First-principles data

According to r2SCAN+rVV10 shifted to the HSE06 gap, C23H38N2O [#5] has a refractive index extrapolated to infinite wavelength of 1.61, an electronic dielectric constant of 2.60, an index of refraction at 589 nm of 1.63, a birefringence in the long-wavelength limit of 0.042, a Δn(589 nm) of 0.045 and an Abbe number of 63.